First-principles data

With r²SCAN, we obtain for NiFe in I4₁/amd (elements: metals) a lowest formation energy of an AB + BA antisite defect pair of -0.11 eV.

With r²SCAN, we obtain for Ga₃CuHf₃ in C2/m a G-modulus of 77 GPa and a Young's modulus of 195 GPa.

Calculations on BeLiBO₃ in P-1 with DD-RSH-CAM yield a computed excess of the smallest direct bandgap over the fundamental bandgap at the DD-RSH-CAM level of 0.16 eV.

With r²SCAN+rVV10, we obtain for Cd₅TeSe₄ in P3m1 a volume of 30 Å³ per atom.

With r²SCAN, we obtain for the (01-12) surface of hexagonal elpasolite Cs2NaAlF6 in R-3m an E_vac − E_VBM of 6.7 eV.

Calculations on the (111) surface of Ni14ZnSi in I4/mmm with r²SCAN yield an E_surf of 2.0 J/m².

With HSE06, we obtain for K₃Ge(OH)S₃·H₂O in P-1 a computed minimum direct energy gap of 4.50 eV and a computed Eg (with SOC) of 4.39 eV. When K3Ge(OH)S3·H2O (P-1) is measured, the band gap is 3.7 eV (triclinic).

Calculations on Sn₂CuAs₃ in Cc with PBEsol yield a net spin moment of 0.0 μ_B/atom.

With the study of a defect (r²SCAN, against HSE06's band edges), we obtain for a Rh dopant on a Sn site in SnBe₂GeP₄ in I-4 a ΔEf of the defect at midgap under optimal growth conditions for its formation of 2.07 eV and a formation energy of the defect on its preferred site (Fermi level at midgap, most favourable chemical potentials) of 2.07 eV.

With r²SCAN, we obtain for ZnHf₄N₂ in Cmcm an equilibrium crystal shape (ECS) elongation of 1.09, a flatness of the equilibrium crystal shape of 1.01, a largest {hkl} Wulff area fraction of 43 %, a weighted surface energy γ̄ (Wulff shape) of 2.08 J/m², a nanoparticle formation energy (size 5 nm) of -0.986 eV atom⁻¹ and an equilibrium crystal shape (ECS) sphericity Ψ of 0.92.

With r²SCAN+rVV10, we obtain for AuPO₄ in C2/c a G-modulus of 21 GPa and a Young's modulus of 54 GPa.

With r²SCAN, we obtain for Ni₄Cu₃ErO₁₂ in Im-3 a density of 7.16 g cm⁻³, a ΔE vs. competing phases of -9 meV/atom and a density of states at the Fermi level of 0.17 per eV per atom.

Calculations on CePdIn4 in Cmcm with r²SCAN+rVV10 yield an equilibrium crystal shape (ECS) elongation of 1.03, a flatness of the equilibrium crystal shape of 1.03, a largest {hkl} Wulff area fraction of 41 %, a weighted surface energy γ̄ (Wulff shape) of 1.07 J/m², a nanoparticle formation energy (size 5 nm) of -0.394 eV atom⁻¹ and an equilibrium crystal shape (ECS) sphericity Ψ of 0.95.

Calculations on Ca12CrV7O32 in P1 with r²SCAN (remark: the magnetic order is undecided) yield a site magnetic moment (max.) of 0.73 μ_B, a spontaneous magnetization of 0.02 T and a lowest energy among non-FM spin configurations, referenced to FM of 0.0 meV per magnetic atom.

With PBEsol, we obtain for Ti₂Sm₂O₇ in Fd-3m (remark: without LO-TO splitting) a highest optical phonon frequency at Γ of 746 cm⁻¹.

With r²SCAN, we obtain for HgCs₂Te in Fm-3m a ΔEf of -0.9 eV atom⁻¹.